- cubic TiIn$_7$ (Fm$\bar{3}$m): OFR2 cell volume per atom 23.0 Å³ per atom
- orthorhombic GaSc$_2$N$_3$ (Cmcm): DFT-r2SCAN cell volume per atom 12.7 Å³ per atom